1. decomposition of surface-bound Mo(CH3C(CH2)(CH3)N) to adsorbed Mo and adsorbed CH3C(CH2)(CH3)N on molybdenum (110): RPBE//rev-vdW-DF2 (remark: an earlier saddle may be higher) activation barrier from the adsorbed reactant 0.23 eV
2. the reaction Ru(C2H5)* → Ru(C2H4)* + H* on Ru(0001): r²SCAN+rVV10//rev-vdW-DF2 (remark: the same calculation in rev-vdW-DF2 missed its lab check; the barrier may be too low, as DFT didn't follow the whole path) activation barrier from the adsorbed reactant 0.15 eV
3. reaction NiCp(NO)* → Ni(Cp)* + NO* on Ni/Si-terminated NiSi(010) (axes b < a < c): r²SCAN+rVV10//rev-vdW-DF2 (remark: the same calculation in rev-vdW-DF2 missed its lab check) activation barrier from the adsorbed reactant 0.28 eV, energy of the transition state relative to the gas-phase reactant -3.04 eV
4. O2* → 2 O* on the Si-terminated (110) surface of Mo3Si: r²SCAN+rVV10//rev-vdW-DF2 (remark: the same calculation in rev-vdW-DF2 missed its lab check; it probably has a faster way to split) activation barrier from the adsorbed reactant 0.06 eV, energy of the transition state relative to the gas-phase reactant -2.28 eV
5. reaction cyclo[CCHCHCHCH]* → CHCHCHCHC* on Si-terminated TiSi(210) (axes b < c < a): RPBE//rev-vdW-DF2 (remark: a much lower path may exist) activation barrier from the adsorbed reactant 1.82 eV
6. loss of one F atom from adsorbed SiFCH3 to the surface, forming SiCH3* and F*, on Si-terminated MoSi2(112) in the tetragonal phase: optB88-vdW//rev-vdW-DF2 (remark: the same calculation in rev-vdW-DF2 missed its lab check) activation barrier from the adsorbed reactant 0.71 eV
7. cyclo[CH(O)CH2CH2CHCHCH2CH2CH]_ads → cyclo[CCH(O)CH2CH2CHCHCH2CH2]_ads + H_ads at the iridium (111) surface: RPBE//rev-vdW-DF2 activation barrier from the adsorbed reactant 0.28 eV
8. surface reaction AlH(N(CH3)3)(ads) → Al(N(CH3)3)(ads) + H(ads) on Rh(111): rev-vdW-DF2 (remark: this method missed its lab check) activation barrier from the adsorbed reactant 0.04 eV
9. reaction Al(CH3)3* → Al(CH3)2* + CH3* on Al/Ni-terminated NiAl(110) precovered with 2.4 acac per nm², 1.64 nm² cell, acac: acetylacetonate: r²SCAN+rVV10//rev-vdW-DF2 (remark: the same calculation in rev-vdW-DF2 missed its lab check on clean surfaces' barriers) activation barrier from the adsorbed reactant 0.19 eV, energy of the transition state relative to the gas-phase reactant -0.58 eV
10. the reaction Ti(N(CH3)2)2* → Ti(CH3NCH2)(N(CH3)2)* + H* on Si-terminated C54-TiSi2(111): optB88-vdW//rev-vdW-DF2 (remark: the same calculation in rev-vdW-DF2 missed its lab check; the barrier may be too low, as DFT didn't follow the whole path) activation barrier from the adsorbed reactant 0.96 eV
11. the reaction CH2OH* → HCHO* + H* on Al-terminated RuAl(100): RPBE//rev-vdW-DF2 activation barrier from the adsorbed reactant 0.60 eV
12. reaction Nb(Cp)* → Nb* + (Cp)* on Si-terminated NbSi2(10-12): rev-vdW-DF2 (remark: this method missed its lab check; a much lower path may exist; DFT didn't follow the whole path) activation barrier from the adsorbed reactant 3.10 eV